Calculated properties

Q: What does HSEsol give for Cl(Br) (next to 1 Ca and 2 Pb) in a sheet of Ca₂PbBr₆ (substituted fraction x = 1/18)?
A: The electron affinity is 3.34 eV.

Task: estimate the HISS result for the (11-20) surface of KAsF6 in R-3m (7.5 Å film).
Answer: electron affinity 2.69 eV

Task: estimate the HSE06 result for the (010) surface of TiVO4 in Pmc21 (8.7 Å film).
Answer: electron affinity 4.70 eV

Task: estimate the r2SCAN result for a slab model of the (010) surface of Fe₂PVO₇ (~8 Å slab cut parallel to {11-20} of the hexagonal parent structure, with S occupying the outermost O sites).
Answer: electron affinity 5.43 eV

Q: What does PBEsol give for the (112̄0) surface plane of ZnAlSbTe in R3m (4.3-Å-thick slab)?
A: The electron affinity is 3.51 eV.

Q: What does PBEsol give for the (110) surface plane of SrAuAs in I4₁md (6.2-Å-thick slab)?
A: The electron affinity is 3.20 eV.

Q: What does r2SCAN give for the (100) surface plane of CsAlH₂ in Cmcm (8.9-Å-thick slab)?
A: The electron affinity is 1.96 eV.

Q: What does HSE06 give for the (100) surface plane of B₅N₄P in I4̄ (12.1-Å-thick slab)?
A: The electron affinity is 4.07 eV.